Calculated properties

Q: What does r²SCAN give for Sc5Ni4Ir (No. 123)?
A: The imaginary part of the interband dielectric function at 3 eV is 11 and the imaginary part of the interband dielectric function at 5 eV is 12.

Q: What does r²SCAN give for NbPd3Al2 (No. 123)?
A: The imaginary part of the interband dielectric function at 0.5 eV is 48, the imaginary part of the interband dielectric function at 0.75 eV is 30, the imaginary part of the interband dielectric function at 1 eV is 19, the imaginary part of the interband dielectric function at 1.25 eV is 16, the imaginary part of the interband dielectric function at 1.5 eV is 13 and the imaginary part of the interband dielectric function at 2 eV is 9.6.

Task: estimate the r²SCAN result for Mg2Au4ZnIn (No. 166).
Answer: imaginary part of the interband dielectric function at 0.5 eV 66, imaginary part of the interband dielectric function at 0.75 eV 47, imaginary part of the interband dielectric function at 1 eV 26, imaginary part of the interband dielectric function at 1.25 eV 23, imaginary part of the interband dielectric function at 1.5 eV 28 and imaginary part of the interband dielectric function at 2 eV 24

Q: What does r²SCAN give for Ti6Ir2N (No. 12)?
A: The imaginary part of the interband dielectric function at 0.5 eV is 50, the imaginary part of the interband dielectric function at 0.75 eV is 44, the imaginary part of the interband dielectric function at 1 eV is 34, the imaginary part of the interband dielectric function at 1.25 eV is 30, the imaginary part of the interband dielectric function at 1.5 eV is 27 and the imaginary part of the interband dielectric function at 2 eV is 20.

Task: estimate the r²SCAN result for Pd4AuIn3 (No. 123).
Answer: imaginary part of the interband dielectric function at 0.5 eV 85, imaginary part of the interband dielectric function at 0.75 eV 26, imaginary part of the interband dielectric function at 1 eV 12, imaginary part of the interband dielectric function at 1.25 eV 6.0, imaginary part of the interband dielectric function at 1.5 eV 3.8 and imaginary part of the interband dielectric function at 2 eV 5.3

Q: What does r²SCAN give for TaZnGa2 (P4/mmm)?
A: The imaginary part of the interband dielectric function at 0.5 eV is 45, the imaginary part of the interband dielectric function at 0.75 eV is 38, the imaginary part of the interband dielectric function at 1 eV is 27, the imaginary part of the interband dielectric function at 1.25 eV is 17, the imaginary part of the interband dielectric function at 1.5 eV is 17 and the imaginary part of the interband dielectric function at 2 eV is 13.

Q: What does r²SCAN give for Y2InN (No. 166)?
A: The imaginary part of the interband dielectric function at 0.5 eV is 15, the imaginary part of the interband dielectric function at 0.75 eV is 15, the imaginary part of the interband dielectric function at 1 eV is 14, the imaginary part of the interband dielectric function at 1.25 eV is 13, the imaginary part of the interband dielectric function at 1.5 eV is 12 and the imaginary part of the interband dielectric function at 2 eV is 14.

Q: What does r2SCAN+rVV10 give for Zr2TaTe6 (No. 12)?
A: The imaginary part of the interband dielectric function at 0.5 eV is 13, the imaginary part of the interband dielectric function at 0.75 eV is 18, the imaginary part of the interband dielectric function at 1 eV is 18, the imaginary part of the interband dielectric function at 1.25 eV is 17, the imaginary part of the interband dielectric function at 1.5 eV is 13 and the imaginary part of the interband dielectric function at 2 eV is 6.1.